binary-encounter-Bethe (BEB) theory on Hartree-Fock orbitals with an ωB97M-V threshold gives gaseous Et2S2 (name: diethyl disulfide) (remark: not checked against measurements) an electron energy at which the ionization cross section peaks of 69 eV.

binary-encounter-Bethe (BEB) theory on Hartree-Fock orbitals with an ωB97M-V threshold predicts that gaseous Si2H3 (name: disilenyl radical) (remark: not checked against measurements) has an electron energy at which the ionization cross section peaks of 51 eV.

binary-encounter-Bethe (BEB) theory on Hartree-Fock orbitals with an ωB97M-V threshold predicts that gaseous GeFCl3 (name: trichlorofluorogermane) (remark: not checked against measurements) has an electron energy at which the ionization cross section peaks of 78 eV.

binary-encounter-Bethe (BEB) theory on Hartree-Fock orbitals with an ωB97M-V threshold gives gaseous CCl (name: chloromethylidyne radical) (remark: not checked against measurements) an electron energy at which the ionization cross section peaks of 73 eV.

binary-encounter-Bethe (BEB) theory on Hartree-Fock orbitals with an ωB97M-V threshold predicts that gaseous Me2NNH2 (name: 1,1-dimethylhydrazine) (remark: not checked against measurements) has an electron energy at which the ionization cross section peaks of 79 eV.

binary-encounter-Bethe (BEB) theory on Hartree-Fock orbitals with an ωB97M-V threshold predicts that gaseous SCl2 (name: sulfur dichloride) (remark: not checked against measurements) has an electron energy at which the ionization cross section peaks of 69 eV.

binary-encounter-Bethe (BEB) theory on Hartree-Fock orbitals with an ωB97M-V threshold gives gaseous CH3OO (name: methylperoxyl radical) (remark: not checked against measurements) an electron energy at which the ionization cross section peaks of 96 eV.

binary-encounter-Bethe (BEB) theory on Hartree-Fock orbitals with an ωB97M-V threshold predicts that gaseous CF3CHFCHF2 (name: 1,1,1,2,3,3-hexafluoropropane) (remark: not checked against measurements; its ionization threshold is unsure) has an electron energy at which the ionization cross section peaks of 122 eV.

binary-encounter-Bethe (BEB) theory on Hartree-Fock orbitals with an ωB97M-V threshold gives gaseous GeH3F (name: fluorogermane) (remark: not checked against measurements) an electron energy at which the ionization cross section peaks of 78 eV.

binary-encounter-Bethe (BEB) theory on Hartree-Fock orbitals with an ωB97M-V threshold predicts that gaseous CH3C≡CH (name: propyne) (remark: not checked against measurements) has an electron energy at which the ionization cross section peaks of 72 eV.

binary-encounter-Bethe (BEB) theory on Hartree-Fock orbitals with an ωB97M-V threshold predicts that gaseous imidazole (remark: not checked against measurements) has an electron energy at which the ionization cross section peaks of 80 eV.

binary-encounter-Bethe (BEB) theory on Hartree-Fock orbitals with an ωB97M-V threshold predicts that gaseous tBuSH (name: tert-butanethiol) (remark: not checked against measurements) has an electron energy at which the ionization cross section peaks of 72 eV.

binary-encounter-Bethe (BEB) theory on Hartree-Fock orbitals with an ωB97M-V threshold predicts that gaseous NtBu (name: tert-butylnitrene) (remark: not checked against measurements) has an electron energy at which the ionization cross section peaks of 78 eV.

binary-encounter-Bethe (BEB) theory on Hartree-Fock orbitals with an ωB97M-V threshold gives gaseous COS (name: carbonyl sulfide) (remark: not checked against measurements) an electron energy at which the ionization cross section peaks of 78 eV.

binary-encounter-Bethe (BEB) theory on Hartree-Fock orbitals with an ωB97M-V threshold gives gaseous H2SO4 (name: sulfuric acid) (remark: not checked against measurements) an electron energy at which the ionization cross section peaks of 104 eV.

binary-encounter-Bethe (BEB) theory on Hartree-Fock orbitals with an ωB97M-V threshold predicts that gaseous 1,3-C4F6 (name: hexafluoro-1,3-butadiene) (remark: not checked against measurements; its ionization threshold is unsure) has an electron energy at which the ionization cross section peaks of 116 eV.